{"formula": "Sr2SnTe3", "sg": "Immm", "xc": "GGA-PBEsol", "incompressibility [GPa]": 39}
{"formula": "KAgF6", "sg": "R-3m", "xc": "DFT-LDA", "incompressibility [GPa]": 32}
{"formula": "TaPdNi2Ge2", "sg": "P4mm", "xc": "GGA-PBEsol", "incompressibility [GPa]": 193}
{"formula": "Cu2GeSeTe2", "sg": "Cmc2_1", "xc": "PET-OMat-S (machine-learned potential)", "incompressibility [GPa]": 52}
{"formula": "Cu2AuIn", "sg": "P4/mmm", "xc": "GGA-PBEsol", "incompressibility [GPa]": 138}
{"formula": "Ta2Mn", "sg": "I4/mmm", "xc": "GGA-PBEsol", "incompressibility [GPa]": 241}
{"formula": "NaKS", "sg": "F-43m", "xc": "PET-OMAD-S (machine-learned potential)", "incompressibility [GPa]": 23}
{"formula": "ordered Al0.75Ga0.25P0.5As0.25Sb0.25", "sg": "Pmm2", "xc": "HISS", "incompressibility [GPa]": 81}
{"formula": "ordered Mg0.25Hg0.75S0.5Se0.5", "sg": "Fmm2", "xc": "GGA-PBEsol", "incompressibility [GPa]": 54}
{"formula": "Sr2Au", "sg": "Fm-3m", "xc": "GGA-PBEsol", "incompressibility [GPa]": 27}
{"formula": "ordered Sn0.5Ge1.5C", "sg": "P3m1", "xc": "GGA-PBEsol", "incompressibility [GPa]": 99}
{"formula": "Hf2Mo3VC6", "sg": "P3m1", "xc": "GGA-PBEsol", "incompressibility [GPa]": 313}
{"formula": "Lu3InC2F4", "sg": "Cm", "xc": "GGA-PBEsol", "incompressibility [GPa]": 95}
{"formula": "Al6P3AsSb2", "sg": "P3m1", "xc": "GGA-PBEsol", "incompressibility [GPa]": 69}
{"formula": "TaCu2In", "sg": "Fm-3m", "xc": "MACE-MPA-0 (machine-learned potential)", "incompressibility [GPa]": 162}
{"formula": "hexagonal GaN", "lab value": "bulk modulus 194 GPa (hexagonal, Voigt average of measured single-crystal stiffnesses)", "xc": "r²SCAN", "incompressibility [GPa]": 194}
{"formula": "Al2BP2As", "sg": "I-4m2", "xc": "PET-OMat-S (machine-learned potential)", "incompressibility [GPa]": 93}
{"formula": "BaAg2", "sg": "P6/mmm", "xc": "GGA-PBEsol", "incompressibility [GPa]": 39}
{"formula": "Ba2Sb2O2Te3", "sg": "C2/m", "xc": "GGA-PBEsol", "incompressibility [GPa]": 34}
{"formula": "LiCu2Si", "sg": "Fm-3m", "case": "at 15 GPa", "xc": "GGA-PBEsol", "incompressibility [GPa]": 184}
{"formula": "Li2CaSiS4", "sg": "I-42m", "xc": "PET-MAD-S 1.6 (machine-learned potential)", "incompressibility [GPa]": 47}
{"formula": "ordered In0.25Al0.75P0.5Sb0.5", "sg": "P3m1", "xc": "GGA-PBEsol", "incompressibility [GPa]": 62}
{"formula": "Li2V2Se5S", "sg": "P1", "xc": "GGA-PBEsol", "remark": "doubtful: it relaxed to a cell whose proportions differ from the given one's by over 8%", "incompressibility [GPa]": 20}
{"formula": "epsilon-ZrH2", "sg": "I4/mmm", "lab value": "bulk modulus 125 GPa", "xc": "r²SCAN", "incompressibility [GPa]": 139}
{"formula": "Ga7P5As2", "sg": "R3m", "xc": "SevenNet-l3i5+D3(BJ) (machine-learned potential)", "incompressibility [GPa]": 74}
{"formula": "MgZrN2", "sg": "R-3m", "xc": "PET-OMAD-S (machine-learned potential)", "incompressibility [GPa]": 186}
{"formula": "Mg2CuSn", "sg": "P4/mmm", "xc": "GGA-PBEsol", "incompressibility [GPa]": 58}
{"formula": "BaBi", "sg": "P-6m2", "xc": "PET-OMAD-S (machine-learned potential)", "incompressibility [GPa]": 26}
{"formula": "ordered ZnS0.2Se0.8", "sg": "I-4m2", "xc": "Stillinger-Weber (force field)", "incompressibility [GPa]": 70}
{"formula": "CsRbK2Au2P2", "sg": "Pm", "xc": "GGA-PBEsol", "incompressibility [GPa]": 22}
{"formula": "YTaB4", "sg": "P6/mmm", "xc": "GGA-PBEsol", "incompressibility [GPa]": 237}
{"formula": "AgCu2SbTe4", "sg": "I-42m", "xc": "SevenNet-l3i5 (machine-learned potential)", "incompressibility [GPa]": 43}